DFT results

Crystal  Functional  Remark  Closest Ru separation at the energetically most favourable adsorption site [Å]  Height above the topmost atom of the clean surface at the most stable adsorption site [Å]  Bader charge in the ground-state adsorption site [e]  Magnitude of the adatom's Hirshfeld magnetic moment (spin only) at the lowest-energy site [μB]
a single Ru adatom on Ru(0001) with Mg in a quarter of its top layer  DFT-PBEsol  the added element's arrangement is assumed  2.36  1.00  -0.36  0.00